Simulation summary

With r²SCAN, we obtain for a Ga atom (bonded to 5 O; 3.89 Å from the defect) at an O vacancy holding one H (charge -1; as H on metal; the missing O was bonded to 4 In; nearest metals In at 2.1 Å, In at 2.2 Å, In at 2.3 Å, In at 2.4 Å and Ga at 2.7 Å) in amorphous In-Ga oxide (In:Ga = 2:1) (remark: such values missed their lab check; a learned potential made the glass; it may ionize in a larger cell; metals trap two of the electrons, and in HSE06 such forms are almost never as stable as charge +1) a quadrupole interaction constant C_Q of the ⁷¹Ga nucleus of -10.7 MHz and an asymmetry parameter of the nuclear quadrupole interaction of 0.46. With r²SCAN, we obtain for Zn on Al's site in Ni2Al3 [P-3m1] (the lowest of the inequivalent sites) a q_Bader(Zn) of -0.03 e, a Zn magnetic moment of 0 Bohr magnetons, a trace of the relaxation volume tensor of -0.4 Å³, a closest Zn-Ni contact of 2.45 Å and a closest Zn-Al contact of 2.67 Å. With r²SCAN, we obtain for a Ga atom (bonded to 4 O; 3.53 Å from the defect) (the higher in coupling of 2 such) at an O vacancy with one H 2.4 Å away (charge -1; as H on metal; the missing O was bonded to 1 Ga and 2 Zn; the metals nearest to the vacant site are Ga at 1.4 Å, Zn at 1.6 Å, Zn at 1.7 Å, Ga at 3.3 Å and Ga at 3.4 Å) in amorphous Ga-Zn oxide (Ga:Zn = 1:1) (remark: such values missed their lab check; a learned potential made the glass; metals trap two of the electrons) a quadrupole interaction constant C_Q of the ⁷¹Ga nucleus of 15.9 MHz and an asymmetry parameter of the nuclear quadrupole interaction of 0.33. With r²SCAN, we obtain for an O atom (bonded to 2 In and 2 Zn; 2.92 Å from the defect) at an O vacancy with one H 2.6 Å away (charge -1; as H on metal; the missing O was bonded to 1 In, 1 Ga and 2 Zn; the metals nearest to the vacant site are Ga at 1.6 Å, In at 1.7 Å, Zn at 2.2 Å, Zn at 2.3 Å and Zn at 3.6 Å) in amorphous In-Ga-Zn oxide (In:Ga:Zn = 2:1:1) (remark: such values missed their lab check; a learned potential made the glass; metals trap two of the electrons, and in HSE06 such forms are almost never as stable as charge +1) a ¹⁷O quadrupole coupling constant (C_Q) of 2.41 MHz and an asymmetry parameter of the nuclear quadrupole interaction of 0.13.